Calculated properties

formula; symmetry; case; theory; remark; result
amorphous In-Ga-Zn oxide (In:Ga:Zn = 1:4:1); -; "O atom (bonded to 3 In; 3.97 Å from the defect) at an O vacancy holding two H (charge 0; as two H on metals; the missing O was bonded to 3 Ga; nearest metals Ga at 1.8 Å, Ga at 2.0 Å, Ga at 2.4 Å, Ga at 2.8 Å and Zn at 3.2 Å)"; DFT (r2SCAN); "not checked against measurements; a learned potential made the glass; with the core hole its sign may differ"; "initial-state ΔBE(O 1s) vs. the O mean in the defect-free film -0.29 eV; change in the atom's initial-state O 1s binding energy on introducing the defect 0.03 eV"
gaseous Ir(O)H⁺; -; quartet, cation of: hydridooxoiridium; ωB97X-D3(BJ); -; "ω_1 (harmonic, 3 modes in ascending order) 712 cm⁻¹; ω_2 (harmonic, 3 modes in ascending order) 972 cm⁻¹; ω_3 (harmonic, 3 modes in ascending order) 2395 cm⁻¹"
3C-SiC; F-43m; vacancy of Si, net spin 1 μB at charge +1 and 0 μB at charge 0; DFT (r2SCAN); "the same atoms are lower as another defect; may be a broken-symmetry spin state; the spin is unsure; one charge would lose its carrier to a band; depends on the cell's size; such barriers missed their lab check, and real ones can be far lower"; height of the crossing point above the initial-state minimum in the configuration coordinate diagram, hole capture at q = 0 0.10 eV
zinc-blende GaP; F-43m; C on P's site, charge -1, no free-carrier scattering, 1e20 defects/cm³; r²SCAN + T-matrix and Boltzmann transport; "this method missed its lab check on dopants that give free carriers; the defect's scattering is probably a little low"; "phonon thermal conductivity at 300 K with mean free paths limited to 20 nm by boundary scattering 7.05 W m-1 K-1; phonon thermal conductivity at 300 K with mean free paths limited to 100 nm by boundary scattering 17.9 W m-1 K-1; phonon thermal conductivity at 300 K with mean free paths limited to 1000 nm by boundary scattering 44.4 W m-1 K-1"
a-Si:H (10% H, H12Si108 cell); -; one NO molecule; transition-state theory on rev-vdW-DF2 on r²SCAN+rVV10 geometries; "not checked against measurements; a learned potential made the glass; the search can miss sites where the gas takes an electron or reacts; for the intact gas, which may also react with the glass; may be too low, as a cell with no path isn't counted; uncertain by an order of magnitude or more; a real film may be far more permeable; in some cells the gas reacts beyond the saddle"; "log10 of the permeability in mol/(m s Pa) (dilute gas, 25 °C, median from one cell) -34.7; log10 of the permeability in mol/(m s Pa) (dilute gas, 200 °C, median from one cell) -27.6; log10 of the permeability in mol/(m s Pa) (dilute gas, 400 °C, median from one cell) -23.9"
amorphous TiO2 film surface with an areal OH density of 4.1/nm²; -; "reaction Hacac → acac* + H* (by O-H scission; Hacac = acetylacetone (enol)), 1.46 nm² supercell, gas pressure 10 Pa"; transition-state theory on r²SCAN+rVV10; "this method missed its lab check on sticking probabilities; no saddle was found; one patch of a glass that a learned potential made; the product can fall back, so it assumes a further step that takes 1 s"; "lg(r_net / s⁻¹) per site, competing pathways excluded, T = 150 °C 0.6; lg(r_net / s⁻¹) per site, competing pathways excluded, T = 250 °C -2.3; lg(r_net / s⁻¹) per site, competing pathways excluded, T = 350 °C -4.2; lg(r_net / s⁻¹) per site, competing pathways excluded, T = 450 °C -5.6"
zinc-blende SiGe; -; hydrogen interstitial, ordered-alloy cell, N↑ − N↓ equivalent to 1 μB with defect charge 0 and 0 μB with defect charge -1; DFT (r2SCAN); "one charge is never the lowest (negative U); depends on the cell's size"; "configuration coordinate displacement ΔQ for the 0/-1 transition 1.39 amu^½ Å; largest shift in atomic position between the relaxed 0 and -1 charge states 0.12 angstrom"
amorphous Al2O3 sandwiched between two Ru(0001) electrodes; -; "O atom (bonded to 2 Al at 1.74 to 1.79 Å and 1 Ru at 2.11 Å; 2.1 Å into the amorphous Al2O3 from the electrode's outer plane) in a stack"; r²SCAN ΔSCF; "atoms' shifts narrowly missed their lab check; one small model of the interface; the stack has a lower, rebuilt form; the shift's zero is unsure by a few tenths of an eV"; O 1s BE shift (reference: mean peak position in amorphous Al2O3, 3–5.5 Å from the metal) -0.89 eV
Cu(111) (clean surface); -; "O atom (bonded to O, and to 2 Cu of the surface; one of 2 alike) of intact adsorbed O3, surface coverage 1.14 nm⁻²"; r²SCAN ΔSCF on r²SCAN+rVV10 geometries; "not checked against measurements; at best metastable, as a reacted form is lower"; "O 1s XPS BE shift (ref. O bonded to O in O3 gas, adsorbate-free surface WF added) -6.18 eV; ΔBE_initial(O 1s) vs O bonded to O in gas-phase O3 (adsorbate-free surface WF added) -1.58 eV; final-state contribution to the O 1s core-level shift relative to O bonded to O in gas-phase O3 after adding the work function of the adsorbate-free surface -4.60 eV"
antipolar o-phase of HfO2 with space group P 2_1/b 2_1/c 2_1/a (Pbca); -; coherent with the (101) plane of the polar phase at +2% biaxial strain, in its own most stable orientation; HSE06 on r²SCAN+rVV10 geometries; not checked against measurements; energy above the polar Pca2_1 film -6.0 meV per formula unit
bare C54-TiSi2(001); -; "surface Si atom (bonded to 3 Si and 4 Ti, and to C of the adsorbate; 0.1 Å above the adsorbate-free surface's top heavy atom; one of 2 alike) beside intact adsorbed thiophene, coverage 0.64 per nm²"; PBEsol ΔSCF on r²SCAN+rVV10 geometries; "its lab check passed, but had no case like this; the thin slab distorts; the surface is metastable, as it has a lower form"; "silicon 2p3/2 electron binding energy below the Fermi level after calibration against a single experimental peak 99.44 eV; Si 2p3/2 CLS relative to the substrate component 0.29 eV"
heterobilayer of Bi2Se3 stacked on polar α-In2Se3; -; 1×1 Bi2Se3 on the octahedral side of a 1×1 polar layer, the latter strained to match with its dipole pointing away from the interface; optB86b-vdW; not checked against measurements; computed band gap 0.43 eV
bixbyite indium(III) oxide; -; substitutional boron impurity at the indium site, neutral B_In, C2 host site, B relaxed into an interstitial-vacancy-like configuration; hybrid DFT (HSE06); -; "closest B···O contact distance among O atoms adjacent to B or to its site before relaxation 1.39 angstrom; B–O stretching force constant for the nearest O among the neighbors of B and of its initial site 20.4 eV/Å²; B–O distance for the 2nd to 3rd nearest O atoms among the neighbors of B and of its initial site 1.41 angstrom; B–O stretching force constant for the 2nd to 3rd nearest O atoms among the neighbors of B and of its initial site 17.6 eV/Å²; B–O distance (4th nearest O among the neighbors of B and of its original site) 3.09 angstrom; B–O stretching force constant for the 4th nearest O among the neighbors of B and of its initial site -0.7 eV/Å²"
solid Ga(thf)Cl3; -; molecular solid, P21/m, 2 f.u. per primitive cell; PBE0-D4//rev-vdW-DF2; the same calculation in rev-vdW-DF2 missed its lab check on differences between like compounds; "static energy of sublimation ΔE_sub, phonons and molecular vibrations excluded 94.1 kJ/mol; Δ_subH at 298 K 88.9 kJ/mol; D4 term of the sublimation energy excluding zero-point and thermal effects 80.9 kJ/mol"
interstitial N at the metastable form of the coincidence interface of Al-terminated θ-CuAl2(001) with N-terminated WC-type TaN(0001); -; Γ = 1/1.08 atoms/nm², 3:15 interface supercell, twisted by 15°, TaN lattice strained 0.1% and -3.7%; DFT (PBEsol); "not checked against measurements; an idealized interface, with no sites tried inside the TaN; the clean interface may be only metastable; a lower structure may exist"; ΔE_seg for the preferred segregation site, vs an interstitial site in bulk CuAl2 (<0 = bound) -0.28 eV
non-crystalline Ga-Zn oxide of metal composition Ga:Zn = 1:5; -; "Zn atom (bonded to 4 O; 3.91 Å from the defect) at interstitial H (charge -1; as H on metal; nearest metals Zn at 1.6 Å, Zn at 1.8 Å, Zn at 2.6 Å, Ga at 2.9 Å and Zn at 3.2 Å)"; DFT (r2SCAN); "such values missed their lab check; a learned potential made the glass; usually not the lowest form at this charge"; "⁶⁷Zn NMR quadrupolar coupling parameter C_Q 16.3 MHz; EFG asymmetry parameter η 0.42"